DFT results

CdTe (Pmmn)
functional: r2SCAN+rVV10
distance to the next valence band: 0.00 eV